PBEsol run on monoclinic MnFeCo2Ni4 in C2/m, -3.6% uniaxial strain along [001] finished: distance from manganese to the furthest atom in its first coordination sphere = 2.473 angstrom, average strain perpendicular to the loading direction = 1.018 %
PET-MAD-S 1.6 (machine-learned potential) run on Ge5Si3 in P3m1, +1.5% biaxial strain in the (0001) plane finished: lowest zone-center optical phonon frequency (negative if imaginary) = 58.38 cm⁻¹
PBE run on hexagonal perovskite cesium magnesium trichloride, -3.6% biaxial strain in the (0001) plane finished: a = 7.179 angstrom, unit-cell parameter c = 6.298 angstrom, density = 3.114 g/cm³, mean nearest-neighbour (NN) spacing = 2.728 angstrom, shortest Cs–neighbor distance in the first coordination shell = 3.591 angstrom, distance from cesium to the furthest atom in its first coordination sphere = 3.834 angstrom; vs observed: unstrained CsMgCl3 (hexagonal, CsNiCl3 type, P63/mmc): a = 7.269, c = 6.187 Å (single crystal, X-ray diffraction), density 3.09 g/cm³ (single crystal, X-ray density)
PBEsol run on orthorhombic Hf3V2N5 in Immm, on the lattice of Ti3V2N5 finished: density of states within about 0.2 eV of the Fermi energy = 0.584 states/eV per atom